Computed values

DFT-PBEsol run on hexagonal LaIrSn [P6̄2m], (101̄0) slab, 12.9 Å slab finished: surface energy per unit area = 1.24 J/m²
DFT (r2SCAN) run on CoSeS [P213], O substituting for S, 1 in 8 finished: density of states within about 0.4 eV of the Fermi energy = 0.741 states/eV per atom
DFT-PBEsol run on triclinic Sc₆C₂PSe₃ [P1̄] finished: density of states within about 0.4 eV of the Fermi energy = 0.226 states/eV per atom
TASK run on beta-MgMoO₄ [C2/m], Au at the Mo position (Au(Mo)) (site 1 of 2), 1-in-4 replacement finished: total spin moment per cell = 2.998 μ_B, highest spin moment of any atom = 0.732 μ_B
DFT-PBEsol run on VRuIr6 [P4/mmm], neutral Ir-on-Ru antisite, 32-atom cell, from the pure elements finished: formation energy = 0.12 eV
HSEsol run on tetragonal La₂Au₄Ga₃Si [P4̄m2], neutral La-on-Ga antisite (La(Ga)) (4-fold site), 30-site supercell finished: density of states within about 0.4 eV of the Fermi energy = 0.375 states/eV per atom
HSE06+D3(BJ) run on γ-InSe [R3m], Sr substituting for In (site 1 of 2), 1 in 14 finished: calculated largest eigenvalue gap in the neighborhood of the Fermi level = 0.492 eV, calculated energy gap between occupied and unoccupied states = 0.000 eV [experiment: undoped InSe (γ, R3m): band gap = 1.29 eV]
DFT-PBEsol run on cubic Ba₂LuWO₆ [Fm3̄m], (110) slab, 11.7 Å slab finished: density of states within about 0.2 eV of the Fermi energy = 0.391 states/eV per atom